DFT results

formula & space group & method & average volume per atom [Å3/atom] \\
\hline
Al3Ge2 & P4/mbm & PET-OMat-S (machine-learned potential) & 18.2 \\